Computed values

| Compound | Space group | Case | Method | Result |
|---|---|---|---|---|
| Pb3ZrTi2O9 | Pm | neutral Zr-on-Pb antisite (4-fold site), 30-atom cell, from the pure elements | PBEsol | defect formation energy -2.49 eV |
| SnTiBa₂O₆ | No. 225 | - | PET-OMAD-S+D3(BJ) (machine-learned potential) | G_VRH 104.6 GPa; modulus of elasticity (Hill average) 259.3 GPa; mixing enthalpy with respect to Pm-3m BaSnO₃ and Pm-3m BaTiO₃ -10.23 meV atom⁻¹; ν (Hill average) 0.240; longitudinal sound velocity v_l (polycrystalline) 6.678 km/s; S-wave velocity of the polycrystalline material 3.907 km/s |